barium gold phosphide Ba2AuP, (110)-oriented film, about 8 Å thick (on the ordered crystal's own axes), with Sb for the outermost P | r²SCAN | electron affinity χ: 2.86 eV
orthorhombic Nb3V5Pd intermetallic (Imm2) | r²SCAN | atomic volume: 15.1 Å³ per atom